Simulation summary

According to scalar-relativistic r2SCAN, a pair of neutral F and Sn atoms in vacuum (lowest state identified, spin-unrestricted SCF) has a N↑ − N↓ at 1.1 Å separation of 1, a N↑ − N↓ at 1.2 Å separation of 1, a N↑ − N↓ at 1.3 Å separation of 1, a N↑ − N↓ at 1.4 Å separation of 1, a N↑ − N↓ at 1.5 Å separation of 1 and a N↑ − N↓ at 1.6 Å separation of 1.

According to rev-vdW-DF2, the elementary step cyclo[C(C(C)(CH₃))CHCHC(CH₂)CHCH]* -> cyclo[C(C(C)(CH₃))CHCC(CH₂)CHCH]* + H* on the Ru(0001) surface has a d(C–H) at the transition state for the bond being cleaved of 1.66 Å, a magnitude of the imaginary vibrational wavenumber at the saddle point, slab kept rigid of 886 cm⁻¹, a net adsorbate charge at the transition state from Bader analysis of -1.16 e and a ZPE correction to the forward barrier of -0.21 eV.